DFT results

| crystal | space group | case | functional | remark | result |
|---|---|---|---|---|---|
| FrCrF$_{6}$ | R$\bar{3}$m | ferromagnetic (10$\bar{1}$0) planes stacked antiferromagnetically | PBEsol | doubtful: the average over energy may be far from the value at the Fermi level itself, and can even change the other way | DOS within ~0.4 eV of E$_{F}$ 0.526 states/eV per atom |
| PtNi$_{3}$Ge$_{4}$ | Pm | +4.5% [010] uniaxial strain | BLYP | doubtful: it relaxed to a cell whose proportions differ from the given one's by over 8% | DOS within ~0.2 eV of E$_{F}$ 0.522 states/eV per atom; E(ε) − E(0) -5.563 meV atom⁻¹; uniaxial normal stress (compression negative) 0.427 GPa |
| Al$_{2}$BN$_{2}$Sb | P3m1 | - | LDA | doubtful: it includes the strain energy of another functional's geometry | E$_{f}$ -0.78 eV/atom |
| CuGa$_{2}$Te$_{4}$ | I$\bar{4}$2m | Fmm2 symmetry before geometry optimization | r2SCAN | - | bulk modulus B$_{0}$ 35 GPa |